Simulation summary

r2SCAN ΔSCF predicts that a Hf substitutional on Ga in ZB gallium(III) arsenide (charge +1, atom: As with 4 Ga at 2.45 to 2.46 Å, 4.7 Å from the defect) (remark: such values missed their lab check; one k-point can split like atoms by about 0.3 eV) has an As 3d binding energy shift with respect to the pristine bulk of 0.22 eV, an initial-state component of the arsenic 3d XPS chemical shift, referenced to the defect-free host of 0.22 eV and a final-state relaxation contribution to the As 3d BE shift from the perfect-lattice value of 0.00 eV.
PBEsol ΔSCF on HSE06 geometries predicts that an As atom (bonded to 2 Al at 2.48 Å and 2 In at 2.62 Å; 8.1 Å into the In0.5Al0.5As from the interface) in a stack of In₀.₅Al₀.₅As/In₀.₅Ga₀.₅As(001) with the In₀.₅Al₀.₅As coherently strained to the substrate (remark: atoms' shifts narrowly missed their lab check; one small model of the interface; the alloy is an ordered stand-in; includes this model's interface dipole) has an As 3d binding energy shift relative to the average inside the In₀.₅Ga₀.₅As layer of -0.04 eV, an initial-state As 3d CLS (vs. In₀.₅Ga₀.₅As interior average) of -0.17 eV and a screening contribution to the As 3d binding energy shift relative to the average in the In₀.₅Ga₀.₅As interior of 0.13 eV.
PBEsol ΔSCF on r2SCAN geometries gives the complex formed by a substitutional N dopant and a substitutional As dopant in diamond-cubic germanium [Fd-3m, no. 227] (at the measured lattice, charge 0, atom: As with 3 Ge at 2.45 to 2.46 Å and 1 N at 3.14 Å, part of the defect) (remark: such values missed their lab check; one k-point can split like atoms by about 0.3 eV; less sure, as charge may have moved towards the hole) an As 3d core-level shift with respect to As_Ge in the +1 charge state of -0.95 eV.
PBEsol ΔSCF on HSE06 geometries predicts that an As atom (bonded to 2 Ga at 2.45 to 2.49 Å and 2 In at 2.63 to 2.64 Å; 2.9 Å into the In0.5Ga0.5As from the interface) in a stack of Al2O3 on In0.5Ga0.5As(110) (remark: atoms' shifts narrowly missed their lab check; one small model of the interface; the alloy is an ordered stand-in) has an As 3d binding energy shift relative to the average inside the In₀.₅Ga₀.₅As layer of 0.07 eV, an initial-state As 3d CLS (vs. In₀.₅Ga₀.₅As interior average) of 0.02 eV and a screening contribution to the As 3d binding energy shift relative to the average in the In₀.₅Ga₀.₅As interior of 0.05 eV.
r2SCAN ΔSCF predicts that a Hf substitutional on Ga in CuAu-I ordered In₀.₅Ga₀.₅As (In and Ga in alternate (001) planes (the real alloy is mostly random), charge +1, atom: As with 1 Ga at 2.50 Å, 1 Hf at 2.58 Å and 2 In at 2.66 Å, 2.6 Å from the defect) (remark: such values missed their lab check; one k-point can split like atoms by about 0.3 eV) has an As 3d binding energy shift with respect to the pristine bulk of 0.13 eV, an initial-state component of the arsenic 3d XPS chemical shift, referenced to the defect-free host of 0.05 eV and a final-state relaxation contribution to the As 3d BE shift from the perfect-lattice value of 0.08 eV.
r2SCAN ΔSCF on HSE06 geometries gives the mean line of the regular As atoms inside the Al0.25Ga0.75As in a stack of Al₀.₂₅Ga₀.₇₅As/GaAs(001) with the Al₀.₂₅Ga₀.₇₅As coherently strained to the substrate (remark: one small model of the interface; the alloy is an ordered stand-in; includes this model's interface dipole) an As 3d binding energy shift relative to the average inside the GaAs layer of -0.04 eV.
HSE06 ΔSCF on r2SCAN geometries predicts that an As substitutional on O in corundum (aluminium oxide) (charge -1, atom: As with 4 Al at 2.13 to 2.21 Å, part of the defect) (remark: such values missed their lab check) has an As 3d core-level shift with respect to As_Al in the +2 charge state of -9.04 eV.
PBEsol ΔSCF on HSE06 geometries gives an As atom (bonded to 4 Ga at 2.46 to 2.54 Å; 1.7 Å into the GaAs from the interface) in a stack of Al₂O₃ film on the Ga-terminated GaAs(001) substrate (remark: atoms' shifts narrowly missed their lab check; one small model of the interface) an As 3d binding energy shift relative to the average inside the GaAs layer of 0.04 eV, an initial-state As 3d CLS (vs. GaAs interior average) of 0.02 eV and a screening contribution to the As 3d binding energy shift relative to the average in the GaAs interior of 0.02 eV.
PBEsol ΔSCF on r2SCAN geometries predicts that the complex formed by a P substitutional on N and an As substitutional on N in wurtzite gallium(III) nitride (charge +2, atom: As with 4 Ga at 2.31 to 2.52 Å and 1 P at 2.46 Å, part of the defect) (remark: such values missed their lab check; less sure, as charge may have moved towards the hole) has an As 3d core-level shift with respect to As_Ga in the +2 charge state of -2.85 eV.
r2SCAN ΔSCF gives the complex formed by a N substitutional on C and an As substitutional on Si in 4H-carborundum [P6₃mc, no. 186] (4H polytype, charge 0, on the Si site with 4 C at 1.88 to 1.89 Å and the C site with 4 Si at 1.88 to 1.90 Å, atom: As with 3 C at 1.96 to 1.98 Å, part of the defect) (remark: such values missed their lab check) an As 3d core-level shift with respect to As_Si in the +1 charge state of -2.18 eV, an As 3d initial-state CLS vs. As_Si (q = +1) of -2.23 eV and a final-state relaxation contribution to the As 3d BE shift (reference: As on the Si sublattice at charge +1) of 0.05 eV.
PBEsol ΔSCF on r2SCAN geometries gives H at an interstitial site in zincblende aluminium arsenide [F-43m, no. 216] (charge +1, atom: As with 1 H at 1.54 Å and 3 Al at 2.48 Å, 1.5 Å from the defect) (remark: such values missed their lab check) an As 3d binding energy shift with respect to the pristine bulk of 1.07 eV.
r2SCAN ΔSCF predicts that the complex formed by interstitial C and a substitutional As dopant in cubic diamond (carbon) (charge -1, atom: As with 5 C at 1.79 to 1.99 Å, part of the defect) (remark: such values missed their lab check) has an As 3d core-level shift with respect to As_C in the +1 charge state of -3.12 eV, an As 3d initial-state CLS vs. As_C (q = +1) of -2.85 eV and a final-state relaxation contribution to the As 3d BE shift (reference: As on the C sublattice at charge +1) of -0.27 eV.
HSE06 ΔSCF on r2SCAN geometries gives the complex formed by a vacancy on the O sublattice and an As substitutional on Si in α-quartz silicon dioxide [P3₂21, no. 154] (charge -1, atom: As with 3 O at 1.82 to 2.06 Å and 1 Si at 2.60 Å, part of the defect) (remark: such values missed their lab check) an As 3d core-level shift with respect to As_Si in the +1 charge state of -5.16 eV.
HSE06 ΔSCF on r2SCAN geometries gives the complex formed by a substitutional N dopant and a substitutional As dopant in diamond cubic elemental silicon [Fd-3m, no. 227] (charge 0, atom: As with 3 Si at 2.38 Å, part of the defect) (remark: such values missed their lab check; one k-point can split like atoms by about 0.3 eV) an As 3d core-level shift with respect to As_Si in the +1 charge state of -1.35 eV.
PBEsol ΔSCF on r2SCAN geometries gives As on Zn's site in wurtzite ZnO [P63mc] (charge +1, atom: As with 3 O at 1.84 Å, part of the defect) (remark: such values missed their lab check) an As 3d core-level shift with respect to As_Zn in the +3 charge state of -1.88 eV.
r2SCAN ΔSCF predicts that a C substitutional on As in zincblende boron monoarsenide (charge -1, atom: As with 4 B at 2.06 to 2.14 Å, 3.3 Å from the defect) (remark: such values missed their lab check) has an As 3d binding energy shift with respect to the pristine bulk of -0.49 eV, an initial-state component of the arsenic 3d XPS chemical shift, referenced to the defect-free host of -0.47 eV and a final-state relaxation contribution to the As 3d BE shift from the perfect-lattice value of -0.02 eV.
r2SCAN ΔSCF predicts that As on O's site in β-Ga2O3 [C2/m] (charge -1, on the O site with 3 Ga at 1.84 to 1.94 Å, atom: As with 5 Ga at 2.25 to 2.73 Å and 4 O at 2.82 to 2.85 Å, part of the defect) (remark: such values missed their lab check) has an As 3d core-level shift with respect to As_Ga in the +2 charge state of -6.81 eV, an As 3d initial-state CLS vs. As_Ga (q = +2) of -6.43 eV and a final-state relaxation contribution to the As 3d BE shift (reference: As on the Ga sublattice at charge +2) of -0.38 eV.
r2SCAN ΔSCF on HSE06 geometries predicts that an As atom (bonded to 4 Al at 2.46 Å; 7.8 Å into the AlAs from the interface) in a stack of AlAs/GaAs(001) with the AlAs coherently strained to the substrate (remark: atoms' shifts narrowly missed their lab check; one small model of the interface; includes this model's interface dipole) has an As 3d binding energy shift relative to the average inside the GaAs layer of -0.07 eV.